Simulation summary

[LDA] W₂B in I4/mcm, tetragonal: mean density of states in a window of roughly ±0.4 eV centred on EF = 0.558 states/eV per atom
[r²SCAN] Sc4IrCo2 in R-3m: mean density of states in a window of roughly ±0.4 eV centred on EF = 0.619 states/eV per atom
[rVV10] ordered Hf₀.₇₅Ti₀.₂₅S₀.₅Se₁.₅ in C2/m, monoclinic, neutral V_S center, supercell size: 36 atoms: mean density of states in a window of roughly ±0.4 eV centred on EF = 0.407 states/eV per atom
[r2SCAN+rVV10] Y₅Rh₂Pd in Fmmm, orthorhombic, neutral V_Pd center, supercell size: 32 atoms: mean density of states in a window of roughly ±0.4 eV centred on EF = 0.823 states/eV per atom
[PBEsol] MgLa₂Zn₄Si₃ in C222, orthorhombic, Sb_Si center (4-fold site), 1 out of 9 (remark: doubtful): mean density of states in a window of roughly ±0.4 eV centred on EF = 0.373 states/eV per atom
[MGGAC] MgHfPt14 in P4/mmm, neutral Pt vacancy (site 5 of 5), 32-atom cell: mean density of states in a window of roughly ±0.4 eV centred on EF = 0.906 states/eV per atom
[HSE06] TiMoAlC in P6₃mc, hexagonal, neutral V_Mo center, supercell size: 32 atoms: mean density of states in a window of roughly ±0.4 eV centred on EF = 0.334 states/eV per atom
[PBEsol] GaAl₄Se₇ in Pmn2₁, orthorhombic, neutral Al_Se center (site 1 of 4), supercell size: 24 atoms: mean density of states in a window of roughly ±0.4 eV centred on EF = 0.182 states/eV per atom
[rVV10] ordered HfTaSeTe₀.₅S₂.₅ in Cm, monoclinic: mean density of states in a window of roughly ±0.4 eV centred on EF = 0.412 states/eV per atom, formation energy referenced to the Pm phases of HfTaSeTe₃ and HfTaSeS₃ = 14.47 meV atom⁻¹
[LDA] Ni2AgAl3 in P3m1, Cu substituting for Ni (6-fold site), 1 in 8: mean density of states in a window of roughly ±0.4 eV centred on EF = 0.498 states/eV per atom
[r2SCAN+rVV10] NbRuCoAg in Pmmm, orthorhombic, Au_Co center, 1 out of 8: mean density of states in a window of roughly ±0.4 eV centred on EF = 0.554 states/eV per atom, spin polarization ratio near the Fermi energy = -16.48 %, total spin moment ms of the cell = 6.513 Bohr magnetons, largest atomic spin magnetic moment = 1.618 Bohr magnetons
[r²SCAN] Au₉Cu₂Ag in Cmmm, orthorhombic: mean density of states in a window of roughly ±0.4 eV centred on EF = 0.262 states/eV per atom, maximum zone-centre vibrational frequency of the computational cell = 179.4 cm-1, formation energy referenced to the P4/mmm phases of Au₃Cu and Au₃Ag = 19.35 meV atom⁻¹
[optPBE-vdW] ScZrCu₁₀ in Pmmm, orthorhombic, neutral V_Cu center (site 4 of 5), supercell size: 24 atoms: mean density of states in a window of roughly ±0.4 eV centred on EF = 0.680 states/eV per atom
[r²SCAN] LaPd2SbP in Cmme, Li substituting for Pd (5-fold site), 1 in 12: mean density of states in a window of roughly ±0.4 eV centred on EF = 0.400 states/eV per atom
[r2SCAN+rVV10] Ca₂Ru₃CoB₄ in P-4m2, tetragonal, Pd_Ru center (site 3 of 3), 1 out of 12: mean density of states in a window of roughly ±0.4 eV centred on EF = 0.401 states/eV per atom
[r2SCAN-L] TiV₃O₈ in P1, triclinic, Ta_V center (site 1 of 3), 1 out of 9: mean density of states in a window of roughly ±0.4 eV centred on EF = 0.269 states/eV per atom, spin polarization ratio near the Fermi energy = 98.32 %, total spin moment ms of the cell = 9 Bohr magnetons, largest atomic spin magnetic moment = 1.296 Bohr magnetons
[r2SCAN+D4] ordered SrZn₂In₀.₅Al₁.₅ in C222, orthorhombic, Li_Zn center (site 2 of 3), 1 out of 12: mean density of states in a window of roughly ±0.4 eV centred on EF = 0.377 states/eV per atom
[PBEsol] Hf2TiInC in P4/mmm, neutral Ti-on-In antisite, 30-atom cell: mean density of states in a window of roughly ±0.4 eV centred on EF = 0.673 states/eV per atom
[PBEsol] ZrAu2Al in Fm-3m, Ti substituting for Zr, 1 in 8: mean density of states in a window of roughly ±0.4 eV centred on EF = 0.407 states/eV per atom
[PBEsol] SrHf14Si9 in P1, far pair: mean density of states in a window of roughly ±0.4 eV centred on EF = 0.531 states/eV per atom
[rev-vdW-DF2] ordered TaSe₁.₅S₁.₅ in Pm, monoclinic: mean density of states in a window of roughly ±0.4 eV centred on EF = 0.182 states/eV per atom, formation energy referenced to the P21/m phases of TaSe₃ and TaS₃ = 9.292 meV atom⁻¹
[TPSS] D03 Mg₃Y: mean density of states in a window of roughly ±0.4 eV centred on EF = 0.467 states/eV per atom
[r2SCAN+SOC] Ti₂RhN in R-3m, rhombohedral, P_N center, 1 out of 7: mean density of states in a window of roughly ±0.4 eV centred on EF = 0.661 states/eV per atom
[optB88-vdW] B20 PtAl in P213: mean density of states in a window of roughly ±0.4 eV centred on EF = 0.243 states/eV per atom